Computed values

r2SCAN gives the dangling orbital on indium coordinated by two As and one O in the vicinity of the interface that HfO2 forms with the In-terminated (001) surface of InAs (0.2 Å into InAs from interface 1 (cation-terminated top (001) face of InAs, in contact with HfO2)) (remark: one site in one model; shallow levels aren't counted) a thermodynamically stable charge state for all Fermi levels in the InAs gap of 1 e.